DFT results

melt-quenched amorphous InGaZnO4 (quench rate 270 K/ps), O atom (bonded to 3 In and 1 Zn; 2.99 Å from the defect) at an O vacancy holding one H (charge -1; as H on metal; the missing O was bonded to 2 In, 1 Ga and 1 Zn; nearest metals Ga at 1.8 Å, Zn at 1.9 Å, In at 2.3 Å, In at 3.5 Å and In at 3.6 Å)
functional: DFT (r2SCAN)
remark: not checked against measurements; a learned potential made the glass; metals trap two of the electrons, and in HSE06 such forms are almost never as stable as charge +1; includes a lasting rearrangement of the glass; without the cell's charged background, about 0.2 eV higher per unit of positive charge; with the core hole its sign may differ
O 1s binding energy shift without final-state effects, relative to the O average in the defect-free film: -0.27 eV
initial-state chemical shift of the O 1s XPS binding energy from the same atom's defect-free value: 0.12 eV